Calculated properties

We ran transition-state theory on optB88-vdW//r2SCAN+rVV10 on BCl3 adsorbed on methylated a-SiO2 representing SiOCH, with surface densities of 2.8 nm⁻² for Si-CH3 and 1.4 nm⁻² for OH (1.45 nm² cell) (remark: not checked against measurements; one patch of a glass that a learned potential made; the slab may have a lower form) and found that its log10 of the rate coefficient for molecular desorption in s⁻¹ at 150 °C is 12.8.
When gaseous MnBr(CO)2 (name: bromodicarbonylmanganese) is calculated with ωB97X-D3(BJ), the Hirshfeld partial charge on manganese is 0.25 e, the Hirshfeld partial charge on bromine is -0.32 e, the q_Hirshfeld per CO ligand is 0.03 e, the integrated spin density on the Mn atom (Hirshfeld partitioning) is 3.99, the integrated spin density on the Br atom (Hirshfeld partitioning) is 0.11 and the Hirshfeld α − β electron population per carbonyl ligand is -0.05.